I$_{3}$Ni (P321) by r2SCAN -> magnetization M 0.27 μB/atom
H$_{6}$K$_{3}$Re(110) (Fm$\bar{3}$m), slab thickness = 6.0 Å by PBEsol+SOC -> magnetization M 0.19 μB/atom
Co$_{5}$Ga$_{4}$Ge(101) (P4/mmm), slab thickness = 11.1 Å by r2SCAN -> magnetization M 0.43 μB/atom
Au$_{3}$MnNi$_{6}$Pd$_{2}$ (Pmm2) by BLYP -> magnetization M 0.59 μB/atom